Simulation summary

- GaIn5Mg6 (space group C2/m): DFT-r2SCAN density of states at the Fermi energy 0.35 per eV per atom
- Ni8SbAs2 (space group C2/m): DFT-r2SCAN density of states at the Fermi energy 0.44 per eV per atom
- In2Ga3 (space group Fdd2): DFT-r2SCAN density of states at the Fermi energy 0.38 per eV per atom
- As4Cr3V (space group P2/m): DFT-r2SCAN density of states at the Fermi energy 0.37 per eV per atom
- NiTi4Zn5 (space group P4/mmm): DFT-r2SCAN density of states at the Fermi energy 0.54 per eV per atom
- GaSn3Y4 (space group Pmm2): DFT-r2SCAN density of states at the Fermi energy 0.56 per eV per atom
- CaPt5Sb (space group R-3): DFT-r2SCAN density of states at the Fermi energy 0.74 per eV per atom
- Ir2MnW (space group P4/mmm): DFT-r2SCAN density of states at the Fermi energy 0.57 per eV per atom
- ScNi6Ge4 (space group P-6m2): DFT-r2SCAN density of states at the Fermi energy 0.53 per eV per atom
- LiLa2Al3 (space group R-3m): DFT-r2SCAN density of states at the Fermi energy 0.50 per eV per atom
- Mo3Se3Tl (space group P63/m): DFT-r2SCAN density of states at the Fermi energy 0.017 per eV per atom
- Al11IrY (space group C2/m): DFT-r2SCAN density of states at the Fermi energy 0.39 per eV per atom
- Fe2InZr2 (space group Cmmm): DFT-r2SCAN density of states at the Fermi energy 0.58 per eV per atom
- Ru5Si3Zr2 (space group Cmc21): DFT-r2SCAN density of states at the Fermi energy 0.62 per eV per atom
- Al3BaCo2Ga6 (space group P6/mmm): DFT-r2SCAN density of states at the Fermi energy 0.12 per eV per atom
- Eu3O7Os (space group Cmcm): DFT-r2SCAN density of states at the Fermi energy 0.67 per eV per atom